Computed values

germanium-I, In-vacancy complex (In_Ge–Vac_Ge), at the measured lattice, charge 0, spin 1/2, about C2h symmetry, nucleus: In with 6 Ge at 2.87 to 2.90 Å, part of the defect, 2.87 Å from the atom with the most spin
functional: hybrid DFT (HSE06)
remark: probably depends on the cell's size; sensitive to the k-mesh
spin-up minus spin-down electron count in the atom's Voronoi cell: -0.004 electrons
PAW-sphere s spin population of the atom: -0.009 electrons
p-projected spin magnetization within the atom's PAW sphere: -0.021 electrons
d-orbital spin population in the atom's PAW sphere: 0.031 electrons

ferroelectric orthorhombic hafnium(IV) oxide, Al–vacancy complex (Al_Hf–Vac_O), charge 0, spin 1/2, on the O site with 4 Hf at a mean 2.18 Å, about C1 symmetry, nucleus: Hf with 6 O at 2.03 to 2.22 Å, 3.5 Å from the atom with the most spin
functional: r²SCAN on HSE06 geometries
remark: the electron may be partly the host's own
spin-up minus spin-down electron count in the atom's Voronoi cell: 0.210 electrons

hafnium zirconate (HfZrO4) (Pc, monoclinic), C–Sc complex (C_O–Sc_Hf), polar orthorhombic phase, Hf and Zr in alternate (001) planes, charge 0, spin 1/2, on the O site with 2 Hf and 1 Zr at a mean 2.11 Å, about C1 symmetry, nucleus: Sc with 6 O at 2.03 to 2.28 Å and 1 C at 2.26 Å, part of the defect, 2.26 Å from the atom with the most spin
functional: hybrid DFT (HSE06)
remark: this charge is never the stable one
spin-up minus spin-down electron count in the atom's Voronoi cell: 0.008 electrons
PAW-sphere s spin population of the atom: -0.001 electrons
p-projected spin magnetization within the atom's PAW sphere: 0.001 electrons
d-orbital spin population in the atom's PAW sphere: 0.006 electrons

wurtzite aluminium nitride, W substituting for Al (W_Al), charge -1, spin 2, about Cs symmetry, nucleus: Al with 4 N at 1.85 to 1.90 Å, 3.17 Å from the atom with the most spin, mean of 2 alike
functional: r²SCAN on HSE06 geometries
remark: sensitive to the k-mesh
spin-up minus spin-down electron count in the atom's Voronoi cell: 0.024 electrons